Relaxed structures from a DFT study of these cases:
- a 2-atom Al cluster on bare RuAl(110)
- a single Al adatom on bare RuAl(110)
- a 3-atom Al cluster on bare RuAl(110)
- a 4-atom Al cluster on bare RuAl(110)
- a 5-atom Al cluster on bare RuAl(110)
- a 6-atom Al cluster on bare RuAl(110)

They can include metastable forms and reference structures, such as a clean host or a free molecule. Learned potentials proposed many of the starting structures, and made any amorphous part.

A slab (Al36Ru32), relaxed in PBEsol with the first 32 atoms held:
68
Lattice="11.9071 0 0 -5.9535 8.4196 0 0 0 24.8" pbc="T T F"
Al 1.488 0 2
Al 4.465 0 2
Al 7.442 0 2
Al 10.419 0 2
Ru 0 2.105 2
Ru 2.977 2.105 2
Ru 5.954 2.105 2
Ru 8.93 2.105 2
Al -1.488 4.21 2
Al 1.488 4.21 2
Al 4.465 4.21 2
Al 7.442 4.21 2
Ru -2.977 6.315 2
Ru 0 6.315 2
Ru 2.977 6.315 2
Ru 5.954 6.315 2
Ru 0 0 4.105
Ru 2.977 0 4.105
Ru 5.954 0 4.105
Ru 8.93 0 4.105
Al -1.488 2.105 4.105
Al 1.488 2.105 4.105
Al 4.465 2.105 4.105
Al 7.442 2.105 4.105
Ru -2.977 4.21 4.105
Ru 0 4.21 4.105
Ru 2.977 4.21 4.105
Ru 5.954 4.21 4.105
Al -4.465 6.315 4.105
Al -1.488 6.315 4.105
Al 1.488 6.315 4.105
Al 4.465 6.315 4.105
Al -1.473 4.207 6.149
Al 1.472 4.207 6.149
Al 4.474 0 6.192
Al 7.433 0 6.191
Ru 0 2.099 6.189
Ru 2.959 2.101 6.178
Ru 5.954 2.125 6.197
Ru 8.948 2.1 6.178
Al 4.453 4.215 6.22
Al 7.455 4.215 6.221
Ru -2.969 6.316 6.202
Ru 0 6.305 6.199
Ru 2.969 6.317 6.202
Ru 5.954 6.302 6.21
Al -4.466 8.412 6.185
Al 4.467 8.412 6.185
Al 4.408 2.129 8.219
Al 7.5 2.129 8.22
Ru -0.001 4.204 8.246
Ru 5.954 0.065 8.349
Al 1.475 2.082 8.324
Al 10.432 2.08 8.324
Ru -2.864 4.228 8.296
Ru 2.864 4.229 8.296
Al -4.44 6.309 8.301
Al 4.441 6.309 8.302
Al -1.45 6.357 8.347
Al 1.449 6.356 8.348
Ru -2.979 8.417 8.264
Ru 2.978 8.416 8.263
Ru 5.954 8.404 8.256
Ru 5.954 4.207 8.394
Al 4.258 4.117 10.234
Al 7.649 4.117 10.234
Al 5.952 1.394 10.368
Al 5.953 3.426 12.027

A slab (Al36Ru32, net moment 1.6 μB), relaxed in r2SCAN+rVV10 with the first 32 atoms held:
68
Lattice="11.9071 0 0 -5.9535 8.4196 0 0 0 24.8" pbc="T T F"
Al 1.488 0 2
Al 4.465 0 2
Al 7.442 0 2
Al 10.419 0 2
Ru 0 2.105 2
Ru 2.977 2.105 2
Ru 5.954 2.105 2
Ru 8.93 2.105 2
Al -1.488 4.21 2
Al 1.488 4.21 2
Al 4.465 4.21 2
Al 7.442 4.21 2
Ru -2.977 6.315 2
Ru 0 6.315 2
Ru 2.977 6.315 2
Ru 5.954 6.315 2
Ru 0 0 4.105
Ru 2.977 0 4.105
Ru 5.954 0 4.105
Ru 8.93 0 4.105
Al -1.488 2.105 4.105
Al 1.488 2.105 4.105
Al 4.465 2.105 4.105
Al 7.442 2.105 4.105
Ru -2.977 4.21 4.105
Ru 0 4.21 4.105
Ru 2.977 4.21 4.105
Ru 5.954 4.21 4.105
Al -4.465 6.315 4.105
Al -1.488 6.315 4.105
Al 1.488 6.315 4.105
Al 4.465 6.315 4.105
Al 1.476 -0.001 6.224
Al 10.412 0 6.172
Ru -0.003 2.111 6.191
Ru 2.958 2.103 6.183
Ru 5.962 2.087 6.192
Ru 8.945 2.115 6.181
Al -1.491 4.215 6.195
Al 1.495 4.213 6.188
Al 4.473 4.21 6.206
Al 7.437 4.21 6.2
Ru -2.982 6.314 6.211
Ru 0.008 6.309 6.207
Ru 2.981 6.307 6.205
Ru 5.951 6.322 6.208
Al -1.509 8.411 6.172
Al 1.53 8.412 6.2
Al 1.473 2.114 8.25
Al 7.489 2.111 8.199
Al 4.436 2.151 8.168
Ru 11.84 0.023 8.348
Al -1.499 2.144 8.307
Ru -2.983 4.234 8.299
Ru 0.012 4.222 8.281
Ru 2.963 4.227 8.302
Al -1.49 6.292 8.285
Al 1.517 6.328 8.294
Al 4.484 6.286 8.338
Al 7.406 6.321 8.281
Ru -0.013 8.404 8.287
Ru 3.005 0.001 8.399
Ru 8.981 0 8.361
Ru 5.976 4.17 8.387
Al 1.426 0.029 10.189
Al 7.429 0.267 10.186
Al 4.543 0.402 10.243
Al 5.909 2.789 10.4

A slab (Al36Ru32), relaxed in RPBE with the first 32 atoms held:
68
Lattice="11.9071 0 0 -5.9535 8.4196 0 0 0 24.8" pbc="T T F"
Al 1.488 0 2
Al 4.465 0 2
Al 7.442 0 2
Al 10.419 0 2
Ru 0 2.105 2
Ru 2.977 2.105 2
Ru 5.954 2.105 2
Ru 8.93 2.105 2
Al -1.488 4.21 2
Al 1.488 4.21 2
Al 4.465 4.21 2
Al 7.442 4.21 2
Ru -2.977 6.315 2
Ru 0 6.315 2
Ru 2.977 6.315 2
Ru 5.954 6.315 2
Ru 0 0 4.105
Ru 2.977 0 4.105
Ru 5.954 0 4.105
Ru 8.93 0 4.105
Al -1.488 2.105 4.105
Al 1.488 2.105 4.105
Al 4.465 2.105 4.105
Al 7.442 2.105 4.105
Ru -2.977 4.21 4.105
Ru 0 4.21 4.105
Ru 2.977 4.21 4.105
Ru 5.954 4.21 4.105
Al -4.465 6.315 4.105
Al -1.488 6.315 4.105
Al 1.488 6.315 4.105
Al 4.465 6.315 4.105
Al 10.413 0 6.233
Ru -0.004 2.104 6.238
Ru 2.961 2.101 6.228
Ru 5.962 2.087 6.239
Ru 8.944 2.112 6.229
Al -1.488 4.215 6.249
Al 1.492 4.212 6.241
Al -1.506 8.411 6.229
Al 4.476 4.209 6.261
Al 7.433 4.21 6.252
Ru -2.983 6.315 6.257
Ru 0.007 6.315 6.251
Ru 2.983 6.308 6.254
Ru 5.95 6.322 6.259
Al -4.476 8.418 6.284
Al 1.525 8.412 6.259
Al 4.441 2.147 8.274
Al 7.484 2.107 8.305
Al -1.5 2.146 8.426
Al 1.475 2.113 8.355
Ru -2.991 4.235 8.387
Ru 0.013 4.22 8.373
Ru 2.966 4.226 8.389
Al -1.489 6.29 8.397
Al 1.513 6.326 8.405
Al 7.407 6.324 8.391
Ru -0.017 8.404 8.398
Ru 3.005 0 8.503
Ru 11.843 0.022 8.462
Ru 5.978 4.173 8.501
Al 4.484 6.285 8.464
Ru 3.026 8.418 8.472
Al 1.429 0.033 10.359
Al 7.434 0.275 10.351
Al 4.531 0.407 10.409
Al 5.909 2.816 10.576

A slab (Al36Ru32, net moment 0.5 μB), relaxed in r2SCAN+rVV10 with the first 32 atoms held:
68
Lattice="11.9071 0 0 -5.9535 8.4196 0 0 0 24.8" pbc="T T F"
Al 1.488 0 2
Al 4.465 0 2
Al 7.442 0 2
Al 10.419 0 2
Ru 0 2.105 2
Ru 2.977 2.105 2
Ru 5.954 2.105 2
Ru 8.93 2.105 2
Al -1.488 4.21 2
Al 1.488 4.21 2
Al 4.465 4.21 2
Al 7.442 4.21 2
Ru -2.977 6.315 2
Ru 0 6.315 2
Ru 2.977 6.315 2
Ru 5.954 6.315 2
Ru 0 0 4.105
Ru 2.977 0 4.105
Ru 5.954 0 4.105
Ru 8.93 0 4.105
Al -1.488 2.105 4.105
Al 1.488 2.105 4.105
Al 4.465 2.105 4.105
Al 7.442 2.105 4.105
Ru -2.977 4.21 4.105
Ru 0 4.21 4.105
Ru 2.977 4.21 4.105
Ru 5.954 4.21 4.105
Al -4.465 6.315 4.105
Al -1.488 6.315 4.105
Al 1.488 6.315 4.105
Al 4.465 6.315 4.105
Al -1.472 4.209 6.145
Al 1.472 4.208 6.146
Al 4.473 0.003 6.199
Al 7.435 0.003 6.199
Ru 0 2.1 6.197
Ru 2.957 2.099 6.184
Ru 5.954 2.126 6.204
Ru 8.95 2.099 6.184
Al 4.45 4.215 6.222
Al 7.457 4.215 6.223
Ru -2.969 6.319 6.206
Ru 0 6.308 6.203
Ru 2.969 6.319 6.207
Ru 5.954 6.302 6.22
Al -4.467 8.412 6.188
Al 4.467 8.412 6.188
Al 4.396 2.132 8.214
Al 7.511 2.132 8.214
Al 1.471 2.075 8.31
Al 10.436 2.074 8.31
Ru -2.851 4.229 8.315
Ru 0 4.204 8.268
Ru 2.851 4.229 8.315
Al -4.436 6.291 8.291
Al 4.437 6.291 8.291
Al -1.447 6.366 8.327
Al 1.447 6.366 8.327
Ru -2.988 8.413 8.295
Ru 2.988 8.412 8.295
Ru 5.954 8.391 8.286
Ru 5.954 0.077 8.374
Ru 5.954 4.199 8.417
Al 4.248 4.115 10.247
Al 7.659 4.115 10.247
Al 5.953 1.484 10.354
Al 5.954 3.484 12.038

A slab (Al36Ru32), relaxed in RPBE with the first 32 atoms held:
68
Lattice="11.9071 0 0 -5.9535 8.4196 0 0 0 24.8" pbc="T T F"
Al 1.488 0 2
Al 4.465 0 2
Al 7.442 0 2
Al 10.419 0 2
Ru 0 2.105 2
Ru 2.977 2.105 2
Ru 5.954 2.105 2
Ru 8.93 2.105 2
Al -1.488 4.21 2
Al 1.488 4.21 2
Al 4.465 4.21 2
Al 7.442 4.21 2
Ru -2.977 6.315 2
Ru 0 6.315 2
Ru 2.977 6.315 2
Ru 5.954 6.315 2
Ru 0 0 4.105
Ru 2.977 0 4.105
Ru 5.954 0 4.105
Ru 8.93 0 4.105
Al -1.488 2.105 4.105
Al 1.488 2.105 4.105
Al 4.465 2.105 4.105
Al 7.442 2.105 4.105
Ru -2.977 4.21 4.105
Ru 0 4.21 4.105
Ru 2.977 4.21 4.105
Ru 5.954 4.21 4.105
Al -4.465 6.315 4.105
Al -1.488 6.315 4.105
Al 1.488 6.315 4.105
Al 4.465 6.315 4.105
Ru 0 2.101 6.241
Ru 2.959 2.101 6.231
Ru 8.948 2.101 6.231
Al -1.476 4.209 6.201
Al 1.476 4.209 6.201
Al -4.469 8.411 6.243
Al 4.469 8.411 6.243
Al 4.476 0.003 6.252
Al 7.432 0.003 6.253
Ru 5.954 2.127 6.254
Al 4.45 4.214 6.283
Al 7.458 4.214 6.283
Ru -2.968 6.316 6.255
Ru 0 6.31 6.251
Ru 2.969 6.316 6.255
Ru 5.954 6.297 6.262
Al 4.397 2.135 8.32
Al 7.51 2.135 8.32
Al -1.468 2.076 8.425
Al 1.469 2.076 8.425
Ru -2.854 4.231 8.427
Ru 0 4.205 8.357
Ru 2.854 4.231 8.427
Al -4.438 6.297 8.401
Al 4.438 6.297 8.401
Ru -2.981 8.414 8.381
Ru 2.981 8.414 8.381
Ru 5.954 8.394 8.376
Ru 5.954 0.081 8.485
Ru 5.954 4.205 8.527
Al -1.442 6.365 8.45
Al 1.442 6.365 8.451
Al 4.248 4.112 10.405
Al 7.659 4.113 10.406
Al 5.954 1.462 10.522
Al 5.954 3.481 12.252

A slab (Al37Ru32), relaxed in PBEsol with the first 32 atoms held:
69
Lattice="11.9071 0 0 -5.9535 8.4196 0 0 0 24.8" pbc="T T F"
Al 1.488 0 2
Al 4.465 0 2
Al 7.442 0 2
Al 10.419 0 2
Ru 0 2.105 2
Ru 2.977 2.105 2
Ru 5.954 2.105 2
Ru 8.93 2.105 2
Al -1.488 4.21 2
Al 1.488 4.21 2
Al 4.465 4.21 2
Al 7.442 4.21 2
Ru -2.977 6.315 2
Ru 0 6.315 2
Ru 2.977 6.315 2
Ru 5.954 6.315 2
Ru 0 0 4.105
Ru 2.977 0 4.105
Ru 5.954 0 4.105
Ru 8.93 0 4.105
Al -1.488 2.105 4.105
Al 1.488 2.105 4.105
Al 4.465 2.105 4.105
Al 7.442 2.105 4.105
Ru -2.977 4.21 4.105
Ru 0 4.21 4.105
Ru 2.977 4.21 4.105
Ru 5.954 4.21 4.105
Al -4.465 6.315 4.105
Al -1.488 6.315 4.105
Al 1.488 6.315 4.105
Al 4.465 6.315 4.105
Ru 5.99 6.315 6.14
Al 1.491 0.012 6.176
Al 4.433 0.018 6.201
Ru -0.001 2.1 6.214
Ru 2.978 2.127 6.2
Ru 5.953 2.11 6.214
Ru 8.932 2.083 6.2
Al -1.52 4.193 6.201
Al 1.514 4.211 6.214
Al 4.469 4.218 6.203
Al 7.444 4.198 6.175
Ru -2.986 6.315 6.178
Ru -0.034 6.315 6.179
Ru 2.987 6.315 6.186
Al 1.515 8.418 6.214
Al 4.468 8.411 6.202
Al 1.421 6.315 8.137
Al -1.541 6.315 8.223
Al 4.634 6.314 8.16
Ru 0.038 0.035 8.267
Ru 2.915 0.01 8.336
Ru 5.94 0.032 8.304
Al 1.541 2.149 8.327
Al 4.419 2.146 8.307
Al 7.496 2.06 8.326
Al 10.371 2.066 8.307
Ru -0.014 4.179 8.303
Ru 5.994 4.176 8.266
Ru 8.866 4.202 8.337
Al 7.438 6.317 8.318
Ru 3.039 4.32 8.467
Ru 3.04 8.309 8.466
Al -1.54 4.268 10.181
Al 3.199 6.315 10.23
Al -1.539 8.361 10.182
Al 1.343 4.481 10.252
Al 1.345 8.152 10.252

A slab (Al37Ru32), relaxed in PBEsol with the first 32 atoms held:
69
Lattice="11.9071 0 0 -5.9535 8.4196 0 0 0 24.8" pbc="T T F"
Al 1.488 0 2
Al 4.465 0 2
Al 7.442 0 2
Al 10.419 0 2
Ru 0 2.105 2
Ru 2.977 2.105 2
Ru 5.954 2.105 2
Ru 8.93 2.105 2
Al -1.488 4.21 2
Al 1.488 4.21 2
Al 4.465 4.21 2
Al 7.442 4.21 2
Ru -2.977 6.315 2
Ru 0 6.315 2
Ru 2.977 6.315 2
Ru 5.954 6.315 2
Ru 0 0 4.105
Ru 2.977 0 4.105
Ru 5.954 0 4.105
Ru 8.93 0 4.105
Al -1.488 2.105 4.105
Al 1.488 2.105 4.105
Al 4.465 2.105 4.105
Al 7.442 2.105 4.105
Ru -2.977 4.21 4.105
Ru 0 4.21 4.105
Ru 2.977 4.21 4.105
Ru 5.954 4.21 4.105
Al -4.465 6.315 4.105
Al -1.488 6.315 4.105
Al 1.488 6.315 4.105
Al 4.465 6.315 4.105
Al 7.426 4.216 6.132
Al -1.475 8.416 6.142
Ru 0.005 2.096 6.193
Ru 3.004 2.109 6.164
Ru 5.952 2.106 6.193
Ru 8.905 2.094 6.178
Al -1.482 4.208 6.237
Al 1.486 4.208 6.188
Al 4.465 4.217 6.2
Ru -2.971 6.314 6.21
Ru -0.009 6.304 6.217
Ru 2.975 6.31 6.209
Ru 5.959 6.322 6.208
Al -4.439 8.415 6.21
Al 1.465 8.407 6.23
Al 4.458 8.41 6.182
Al 1.582 2.079 8.167
Al 10.368 2.162 8.159
Ru 6.013 4.232 8.245
Ru 3.106 0.009 8.313
Ru 11.883 0.032 8.349
Al 7.42 2.068 8.277
Al 4.475 2.197 8.325
Ru 2.947 4.242 8.281
Ru 8.788 4.22 8.28
Al -1.488 6.223 8.345
Al 1.438 6.321 8.293
Al 4.492 6.275 8.316
Al -4.441 6.394 8.329
Ru 5.842 0.005 8.357
Ru 3.01 8.389 8.361
Ru 0.081 4.13 8.453
Al 7.392 0.012 10.172
Al 1.624 0.249 10.186
Al -1.776 3.999 10.187
Al 10.413 0.471 10.265
Al 0.358 2.546 10.494

A slab (Al37Ru32), relaxed in PBEsol with the first 32 atoms held:
69
Lattice="11.9071 0 0 -5.9535 8.4196 0 0 0 24.8" pbc="T T F"
Al 1.488 0 2
Al 4.465 0 2
Al 7.442 0 2
Al 10.419 0 2
Ru 0 2.105 2
Ru 2.977 2.105 2
Ru 5.954 2.105 2
Ru 8.93 2.105 2
Al -1.488 4.21 2
Al 1.488 4.21 2
Al 4.465 4.21 2
Al 7.442 4.21 2
Ru -2.977 6.315 2
Ru 0 6.315 2
Ru 2.977 6.315 2
Ru 5.954 6.315 2
Ru 0 0 4.105
Ru 2.977 0 4.105
Ru 5.954 0 4.105
Ru 8.93 0 4.105
Al -1.488 2.105 4.105
Al 1.488 2.105 4.105
Al 4.465 2.105 4.105
Al 7.442 2.105 4.105
Ru -2.977 4.21 4.105
Ru 0 4.21 4.105
Ru 2.977 4.21 4.105
Ru 5.954 4.21 4.105
Al -4.465 6.315 4.105
Al -1.488 6.315 4.105
Al 1.488 6.315 4.105
Al 4.465 6.315 4.105
Al -4.476 8.417 6.128
Al 4.46 0.005 6.226
Al 7.43 0.008 6.206
Al 10.446 0 6.212
Ru 0.01 2.099 6.196
Ru 2.974 2.104 6.206
Ru 5.948 2.096 6.205
Ru 8.937 2.1 6.207
Al -1.481 4.212 6.179
Al 1.483 4.214 6.199
Al 4.463 4.203 6.175
Al 7.444 4.2 6.189
Ru -2.992 6.314 6.177
Ru -0.002 6.334 6.189
Ru 2.992 6.324 6.186
Ru 5.96 6.306 6.189
Al 1.516 6.302 8.224
Al -1.548 6.351 8.21
Ru 2.85 0.018 8.288
Ru 8.936 0.015 8.338
Al -1.429 2.117 8.281
Al 4.441 2.085 8.304
Al 7.436 2.129 8.302
Ru -2.951 4.192 8.26
Ru 3.007 4.217 8.263
Ru 5.932 4.191 8.252
Ru -0.032 4.275 8.342
Al 7.449 6.242 8.335
Al 4.5 6.312 8.26
Ru -5.837 8.409 8.33
Al 1.464 2.196 8.369
Ru 0.007 8.414 8.425
Al -1.73 8.325 10.237
Al 4.545 8.418 10.153
Al 1.612 8.302 10.325
Al -0.05 5.586 10.376
Al -0.1 7.588 12.058

A slab (Al37Ru32, net moment 2.7 μB), relaxed in r2SCAN+rVV10 with the first 32 atoms held:
69
Lattice="11.9071 0 0 -5.9535 8.4196 0 0 0 24.8" pbc="T T F"
Al 1.488 0 2
Al 4.465 0 2
Al 7.442 0 2
Al 10.419 0 2
Ru 0 2.105 2
Ru 2.977 2.105 2
Ru 5.954 2.105 2
Ru 8.93 2.105 2
Al -1.488 4.21 2
Al 1.488 4.21 2
Al 4.465 4.21 2
Al 7.442 4.21 2
Ru -2.977 6.315 2
Ru 0 6.315 2
Ru 2.977 6.315 2
Ru 5.954 6.315 2
Ru 0 0 4.105
Ru 2.977 0 4.105
Ru 5.954 0 4.105
Ru 8.93 0 4.105
Al -1.488 2.105 4.105
Al 1.488 2.105 4.105
Al 4.465 2.105 4.105
Al 7.442 2.105 4.105
Ru -2.977 4.21 4.105
Ru 0 4.21 4.105
Ru 2.977 4.21 4.105
Ru 5.954 4.21 4.105
Al -4.465 6.315 4.105
Al -1.488 6.315 4.105
Al 1.488 6.315 4.105
Al 4.465 6.315 4.105
Ru 5.987 6.315 6.146
Al 1.49 0.012 6.177
Al 4.432 0.018 6.204
Ru -0.001 2.099 6.22
Ru 2.979 2.129 6.205
Ru 5.953 2.111 6.22
Ru 8.933 2.081 6.205
Al -1.522 4.192 6.204
Al 1.512 4.211 6.212
Al 4.472 4.22 6.202
Al 7.444 4.198 6.176
Ru -2.982 6.315 6.186
Ru -0.035 6.315 6.191
Ru 2.984 6.315 6.194
Al 1.513 8.418 6.212
Al 4.471 8.41 6.202
Al 1.422 6.315 8.14
Al -1.542 6.315 8.231
Al 4.63 6.314 8.154
Ru 0.038 0.033 8.282
Ru 5.942 0.032 8.319
Al 4.418 2.143 8.296
Al 7.497 2.058 8.312
Al 10.371 2.067 8.297
Al 1.543 2.151 8.312
Ru -0.012 4.177 8.319
Ru 5.993 4.177 8.282
Al 7.435 6.316 8.295
Ru 2.912 0.009 8.358
Ru 8.864 4.201 8.358
Ru 3.04 4.32 8.474
Ru 3.041 8.309 8.474
Al -1.528 4.231 10.187
Al 3.198 6.315 10.223
Al -1.528 8.399 10.187
Al 1.354 4.469 10.255
Al 1.354 8.161 10.255

A slab (Al37Ru32), relaxed in RPBE with the first 32 atoms held:
69
Lattice="11.9071 0 0 -5.9535 8.4196 0 0 0 24.8" pbc="T T F"
Al 1.488 0 2
Al 4.465 0 2
Al 7.442 0 2
Al 10.419 0 2
Ru 0 2.105 2
Ru 2.977 2.105 2
Ru 5.954 2.105 2
Ru 8.93 2.105 2
Al -1.488 4.21 2
Al 1.488 4.21 2
Al 4.465 4.21 2
Al 7.442 4.21 2
Ru -2.977 6.315 2
Ru 0 6.315 2
Ru 2.977 6.315 2
Ru 5.954 6.315 2
Ru 0 0 4.105
Ru 2.977 0 4.105
Ru 5.954 0 4.105
Ru 8.93 0 4.105
Al -1.488 2.105 4.105
Al 1.488 2.105 4.105
Al 4.465 2.105 4.105
Al 7.442 2.105 4.105
Ru -2.977 4.21 4.105
Ru 0 4.21 4.105
Ru 2.977 4.21 4.105
Ru 5.954 4.21 4.105
Al -4.465 6.315 4.105
Al -1.488 6.315 4.105
Al 1.488 6.315 4.105
Al 4.465 6.315 4.105
Al 1.494 0.012 6.233
Al 7.448 4.198 6.234
Ru -2.984 6.315 6.234
Ru -0.031 6.315 6.232
Ru 2.987 6.315 6.239
Ru 5.986 6.315 6.196
Al 4.435 0.016 6.262
Ru 0 2.102 6.267
Ru 2.978 2.126 6.255
Ru 5.953 2.108 6.267
Ru 8.931 2.083 6.255
Al -1.518 4.194 6.262
Al 1.509 4.212 6.269
Al 4.469 4.217 6.259
Al 1.509 8.418 6.27
Al 4.469 8.412 6.259
Al 1.436 6.315 8.234
Al -1.541 6.315 8.325
Al 4.621 6.315 8.257
Ru 0.036 0.04 8.377
Ru 5.944 0.027 8.419
Al 4.418 2.134 8.408
Al 7.495 2.054 8.434
Al 10.372 2.076 8.409
Al 1.542 2.156 8.433
Ru -0.009 4.183 8.418
Ru 5.989 4.17 8.377
Al 7.432 6.315 8.416
Ru 2.916 0.008 8.472
Ru 8.87 4.202 8.472
Ru 3.038 4.316 8.608
Ru 3.038 8.314 8.608
Al -1.529 4.271 10.358
Al 1.314 4.532 10.431
Al 3.234 6.315 10.402
Al 1.314 8.098 10.43
Al -1.53 8.358 10.358

A slab (Al37Ru32, net moment 1.6 μB), relaxed in r2SCAN+rVV10 with the first 32 atoms held:
69
Lattice="11.9071 0 0 -5.9535 8.4196 0 0 0 24.8" pbc="T T F"
Al 1.488 0 2
Al 4.465 0 2
Al 7.442 0 2
Al 10.419 0 2
Ru 0 2.105 2
Ru 2.977 2.105 2
Ru 5.954 2.105 2
Ru 8.93 2.105 2
Al -1.488 4.21 2
Al 1.488 4.21 2
Al 4.465 4.21 2
Al 7.442 4.21 2
Ru -2.977 6.315 2
Ru 0 6.315 2
Ru 2.977 6.315 2
Ru 5.954 6.315 2
Ru 0 0 4.105
Ru 2.977 0 4.105
Ru 5.954 0 4.105
Ru 8.93 0 4.105
Al -1.488 2.105 4.105
Al 1.488 2.105 4.105
Al 4.465 2.105 4.105
Al 7.442 2.105 4.105
Ru -2.977 4.21 4.105
Ru 0 4.21 4.105
Ru 2.977 4.21 4.105
Ru 5.954 4.21 4.105
Al -4.465 6.315 4.105
Al -1.488 6.315 4.105
Al 1.488 6.315 4.105
Al 4.465 6.315 4.105
Al -4.476 8.418 6.122
Al 4.457 0.004 6.228
Al 7.431 0.008 6.206
Al 10.449 0.001 6.214
Ru 0.011 2.102 6.2
Ru 2.975 2.107 6.209
Ru 5.947 2.094 6.213
Ru 8.937 2.102 6.213
Al -1.481 4.214 6.186
Al 1.485 4.216 6.206
Al 4.465 4.203 6.179
Al 7.441 4.199 6.193
Ru -2.993 6.311 6.18
Ru -0.003 6.335 6.196
Ru 2.994 6.322 6.192
Ru 5.96 6.305 6.193
Al 1.521 6.307 8.217
Al -1.559 6.354 8.205
Ru 2.835 0.018 8.306
Al -1.421 2.11 8.273
Al 4.435 2.068 8.295
Al 7.433 2.115 8.292
Al 1.465 2.21 8.347
Ru -2.956 4.183 8.284
Ru 3.018 4.22 8.293
Ru 5.927 4.181 8.282
Al 7.447 6.23 8.316
Al 4.508 6.323 8.253
Ru 8.94 0.017 8.357
Ru -0.034 4.286 8.369
Ru -5.825 8.409 8.35
Ru 0.006 8.405 8.448
Al 10.5 0 10.16
Al -1.742 8.32 10.247
Al 1.622 8.303 10.341
Al -0.047 5.673 10.365
Al -0.103 7.644 12.067

A slab (Al37Ru32), relaxed in RPBE with the first 32 atoms held:
69
Lattice="11.9071 0 0 -5.9535 8.4196 0 0 0 24.8" pbc="T T F"
Al 1.488 0 2
Al 4.465 0 2
Al 7.442 0 2
Al 10.419 0 2
Ru 0 2.105 2
Ru 2.977 2.105 2
Ru 5.954 2.105 2
Ru 8.93 2.105 2
Al -1.488 4.21 2
Al 1.488 4.21 2
Al 4.465 4.21 2
Al 7.442 4.21 2
Ru -2.977 6.315 2
Ru 0 6.315 2
Ru 2.977 6.315 2
Ru 5.954 6.315 2
Ru 0 0 4.105
Ru 2.977 0 4.105
Ru 5.954 0 4.105
Ru 8.93 0 4.105
Al -1.488 2.105 4.105
Al 1.488 2.105 4.105
Al 4.465 2.105 4.105
Al 7.442 2.105 4.105
Ru -2.977 4.21 4.105
Ru 0 4.21 4.105
Ru 2.977 4.21 4.105
Ru 5.954 4.21 4.105
Al -4.465 6.315 4.105
Al -1.488 6.315 4.105
Al 1.488 6.315 4.105
Al 4.465 6.315 4.105
Ru 0.01 2.102 6.249
Al -1.48 4.212 6.239
Al 4.464 4.204 6.233
Al 7.443 4.2 6.246
Ru -2.991 6.313 6.229
Ru -0.002 6.333 6.246
Ru 2.991 6.325 6.237
Ru 5.96 6.308 6.241
Al -4.475 8.418 6.184
Al 4.458 0.004 6.286
Al 7.433 0.007 6.264
Al 10.445 0.001 6.273
Ru 2.973 2.104 6.257
Ru 5.948 2.093 6.258
Ru 8.937 2.099 6.258
Al 1.484 4.215 6.259
Al 1.517 6.308 8.324
Al -1.553 6.355 8.312
Ru 2.848 0.019 8.41
Al -1.425 2.109 8.38
Al 4.438 2.077 8.404
Al 7.435 2.122 8.402
Ru -2.951 4.186 8.376
Ru 3.01 4.22 8.382
Ru 5.931 4.188 8.369
Al 7.45 6.24 8.439
Al 4.503 6.322 8.358
Ru 8.935 0.016 8.462
Al 1.463 2.2 8.474
Ru -0.034 4.28 8.474
Ru -5.837 8.409 8.462
Ru 0.007 8.413 8.563
Al 4.543 8.418 10.326
Al -1.748 8.319 10.406
Al -0.05 5.622 10.533
Al 1.623 8.302 10.502
Al -0.11 7.619 12.271

A slab (Al38Ru32), relaxed in PBEsol with the first 32 atoms held:
70
Lattice="11.9071 0 0 -5.9535 8.4196 0 0 0 24.8" pbc="T T F"
Al 1.488 0 2
Al 4.465 0 2
Al 7.442 0 2
Al 10.419 0 2
Ru 0 2.105 2
Ru 2.977 2.105 2
Ru 5.954 2.105 2
Ru 8.93 2.105 2
Al -1.488 4.21 2
Al 1.488 4.21 2
Al 4.465 4.21 2
Al 7.442 4.21 2
Ru -2.977 6.315 2
Ru 0 6.315 2
Ru 2.977 6.315 2
Ru 5.954 6.315 2
Ru 0 0 4.105
Ru 2.977 0 4.105
Ru 5.954 0 4.105
Ru 8.93 0 4.105
Al -1.488 2.105 4.105
Al 1.488 2.105 4.105
Al 4.465 2.105 4.105
Al 7.442 2.105 4.105
Ru -2.977 4.21 4.105
Ru 0 4.21 4.105
Ru 2.977 4.21 4.105
Ru 5.954 4.21 4.105
Al -4.465 6.315 4.105
Al -1.488 6.315 4.105
Al 1.488 6.315 4.105
Al 4.465 6.315 4.105
Ru 5.989 6.318 6.144
Al 1.496 0.012 6.172
Al 4.427 0.013 6.204
Ru 0.008 2.095 6.208
Ru 2.977 2.13 6.198
Ru 5.945 2.098 6.215
Ru 8.929 2.089 6.207
Al -1.487 4.189 6.174
Al 1.508 4.21 6.221
Al 4.469 4.215 6.208
Al 7.418 4.191 6.218
Ru -2.988 6.301 6.179
Ru -0.026 6.317 6.168
Ru 2.982 6.313 6.182
Al 1.518 8.418 6.215
Al 4.467 8.415 6.205
Al 1.416 6.316 8.138
Al 4.615 6.344 8.148
Al -1.517 6.342 8.203
Ru 0.061 0.036 8.268
Ru 2.908 0.011 8.34
Ru 5.941 0.028 8.303
Al 10.403 2.037 8.299
Al 4.413 2.141 8.318
Al 7.462 2.077 8.282
Al 1.542 2.16 8.325
Ru -2.951 4.195 8.317
Ru -0.024 4.178 8.325
Al 7.436 6.311 8.268
Ru 5.937 4.2 8.388
Ru 3.021 4.326 8.468
Ru 3.028 8.319 8.466
Al 7.473 4.208 10.218
Al -1.496 4.328 10.233
Al 3.199 6.316 10.226
Al -1.544 8.336 10.185
Al 1.334 4.506 10.277
Al 1.353 8.195 10.254
